First-principles data

With MACE-MPA-0 (machine-learned potential), we obtain for CrB-type YSi (+2.4% biaxial strain in the (100) plane, other dimensions held) a strain-induced change in total energy of 13.72 meV atom⁻¹ and an average of the two in-plane principal stresses (tension taken as positive) of 4.061 GPa.
With DFT-LDA, we obtain for hcp Zn in P6$_{3}$/mmc, #194 (remark: without LO-TO splitting) a highest phonon wavenumber at q = 0 (without LO–TO splitting) of 164 cm^-1. As measured, it has a highest zone-centre phonon of 4.57 THz, or 152 cm⁻¹ (hcp, 80 K, Γ3+ mode).
With DFT (PBEsol), we obtain for scandium indium oxide (ScInO$_{3}$) in Cm, #8 a volumetric mass density of 5.489 g/cc, an average distance from each atom to its closest neighbor of 2.056 Å, a unit cell dimension a of 12.04 Å, a length of lattice vector b of 3.217 Å, a length of lattice vector c of 6.788 Å and a lattice angle β of the conventional cell of 106.9 °.
With r2SCAN+SOC, we obtain for Pb$_{3}$SnC$_{2}$Ge$_{2}$ in P3m1, #156 a DOS near E$_{F}$ (about ±0.2 eV) of 0.188 states/eV per atom.
With GFN1-xTB (tight binding), we obtain for cobalt platinum silicide (Co$_{3}$PtSi$_{4}$) in R3, #146 (remark: without LO-TO splitting) a highest phonon wavenumber at q = 0 (without LO–TO splitting) of 391 cm^-1.
With DFT (PBE), we obtain for AuCo$_{2}$Sn intermetallic in P$\bar{6}$m2, #187 (spins alternating (10-10) planes) a net magnetic moment μ of 0.00 μ_B/atom.
With MACE-MPA-0 (machine-learned potential), we obtain for Sc2AlN3 in C2/c a mean atomic volume of 10.5 Å3/atom.
Calculations on MnFeNi$_{6}$ intermetallic in P4/mmm, #123 with DFT (PBEsol) yield a volumetric mass density of 8.966 g/cc, an average distance from each atom to its closest neighbor of 2.461 Å, a unit cell dimension a of 3.499 Å, a length of lattice vector c of 7.003 Å and an average nearest-neighbor distance at the 12-coordinate Fe site of 2.462 Å.
With PET-OMAD-S (machine-learned potential), we obtain for ZrAg$_{5}$Sn$_{2}$ intermetallic in Pmm2, #25 (-1% biaxial strain in the (100) plane) (remark: doubtful: it relaxed to a cell whose proportions differ from the given one's by over 8%) a strain-induced change in total energy of 1.551 meV atom⁻¹ and an average of the two in-plane principal stresses (tension taken as positive) of -1.371 GPa.
Calculations on indium aluminum nitride (In$_{3}$AlN$_{4}$) in Pm, #6 (+2% uniaxial strain along [100]) with PET-OMAD-S (machine-learned potential) yield a mean atomic volume of 14.3 Å3/atom.
With DFT-LDA, we obtain for ZrTi2TaVN5 in Imm2 (-1.5% uniaxial strain along [001]) a DOS near E$_{F}$ (about ±0.2 eV) of 0.583 states/eV per atom and a maximum atom-resolved spin moment of 0.000 Bohr magnetons.
Calculations on delafossite YCuO2 in R-3m (at 1.5 GPa) with DFT (r2SCAN) yield a mean atomic volume of 15.2 Å3/atom.
Calculations on TaSbS$_{5}$ in I4mm, #107 with DFT (PBEsol) yield a volumetric mass density of 3.333 g/cc, an average distance from each atom to its closest neighbor of 2.352 Å, a unit cell dimension a of 6.059 Å, a length of lattice vector c of 12.57 Å and an average nearest-neighbor distance at the 2-coordinate S site of 2.571 Å.
With PET-OMat-S (machine-learned potential), we obtain for SnSi$_{4}$C$_{5}$ in P3m1, #156 (-3.6% biaxial strain in the (0001) plane) a mean atomic volume of 10.9 Å3/atom.
Calculations on WMoS4 in P2/m with DFT (PBE) (remark: doubtful: it includes the strain energy of another functional's geometry) yield an E$_{form}$ of -0.57 eV per atom.
Calculations on a two-dimensional (2D) nanosheet of MoSSe with DFT (PBE) (remark: doubtful) yield an electron affinity χ of 3.71 eV.